- VNbO4 (space group P-421m), neutral V vacancy, 24-atom cell: PBEsol density of states within about 0.4 eV of the Fermi energy 0.273 states/eV per atom, spin polarization ratio near the Fermi energy 78.28 %, total spin moment ms of the cell 2.999 Bohr magnetons, largest local spin magnetic moment μ_spin 1.213 Bohr magnetons
- Ga4N3P (space group P3m1), Si substituting for P, 1 in 4: r²SCAN (remark: doubtful) density of states within about 0.4 eV of the Fermi energy 0.072 states/eV per atom
- ordered TaTe1.5S0.5 (space group #156): r²SCAN density of states within about 0.4 eV of the Fermi energy 0.545 states/eV per atom
- ordered Ta0.5Nb0.5SiC2 (space group #156), neutral Ta self-interstitial (Ta_i), 32 atoms per supercell: PBE density of states within about 0.4 eV of the Fermi energy 0.294 states/eV per atom